Calculated properties

PBE+D3(BJ) run on alpha-SnO (P4/nmm), +3% biaxial strain in the (001) plane, other dimensions held finished: ΔE vs. the undeformed cell = 15.30 meV per atom, avg. in-plane stress (+ = tension) = 4.664 GPa
PET-OMAD-S (machine-learned potential) run on K2AgBi (Cmcm, No. 63), -0.75% uniaxial strain along [100] finished: ΔE vs. the undeformed cell = 0.195 meV per atom, tension-positive uniaxial stress = -0.247 GPa
PBE run on calcium carbonate (CaCO3) (Pnma, No. 62), +1% biaxial strain in the (010) plane finished: ΔE vs. the undeformed cell = 0.522 meV per atom, avg. in-plane stress (+ = tension) = 0.924 GPa
LDA run on ordered Si0.5Ge0.5 (P-3m1, No. 164), +4.5% biaxial strain in the (0001) plane finished: ΔE vs. the undeformed cell = 50.68 meV per atom, avg. in-plane stress (+ = tension) = 7.961 GPa
PET-OMAD-S (machine-learned potential) run on CdHgSeTe (R3m), -1% uniaxial strain along [0001] finished: ΔE vs. the undeformed cell = 0.511 meV per atom, tension-positive uniaxial stress = -0.527 GPa
CHGNet 0.3.0 (machine-learned potential) run on NbMoTe4, sheet, +2% biaxial strain in its plane finished: ΔE vs. the undeformed cell = 5.800 meV per atom, avg. in-plane σ2D (tension > 0) = 0.987 N/m
PET-OMat-S (machine-learned potential) run on Ru2Ni2CuAl5 (P2/m, No. 10), +2.4% uniaxial strain along [001], other dimensions held finished: ΔE vs. the undeformed cell = 5.764 meV per atom, tension-positive uniaxial stress = 5.812 GPa
rVV10 run on titanium disulphide (TiS2) (P63/mmc, No. 194), -0.5% uniaxial strain along [0001] finished: ΔE vs. the undeformed cell = 0.083 meV per atom, tension-positive uniaxial stress = -0.277 GPa